We ran DFT-r2SCAN on the (100) facet of D023 ZrAl3 (I4/mmm) (8.0 Å thick film) and found that its mean distance to the nearest neighbour is 2.819 Å, its distance between the film's outermost nuclei is 6.285 Å and its shortest distance between two atoms is 2.776 Å.

When strontium aluminum germanide (SrAl2Ge2) (Fmmm) is calculated with optB88-vdW (remark: doubtful: it relaxed to a cell whose proportions differ from the given one's by over 8%), the density of states within about 0.4 eV of the Fermi level is 0.238 states/eV per atom.

When S on the O site (S_{O}) (site 2 of 4) in Na4GeO4 (P-1) (1 out of 16) is calculated with DFT-HSE06, the substitution energy is 2.1 eV.

We ran DFT-PBEsol on CsAg2BrCl2 (Cmcm) and found that its energy of formation is -1.0 eV per atom.

When a neutral vacancy on the Nb sublattice (V_{Nb}) in titanium niobium aluminum carbide (Ti5NbAl2C4) (P3m1) (vs. pure elements, 48 atoms/cell) is calculated with MS0 (remark: doubtful: it includes the strain energy of another functional's geometry), the defect formation energy is 4.7 eV.

We ran DFT-HSE06 on Ni on the Co site (Ni_{Co}) (site 2 of 2) in NbWIr3Co3 intermetallic (Amm2) (1 out of 12) (remark: doubtful: the cell isn't fully relaxed) and found that its density of states within about 0.4 eV of the Fermi level is 0.330 states/eV per atom, its spin polarisation near the Fermi level is 14.11 %, its net spin moment of the cell is 13.67 μB and its largest spin moment on one atom is 2.028 μB.

We ran HSE03 on VMoNi14 intermetallic (Imm2) and found that its volume is 11 Å³ per atom.

When Rb2CaSn2Se4 (C2/m) is calculated with DFT-PBEsol, the energy of formation is -1.1 eV per atom.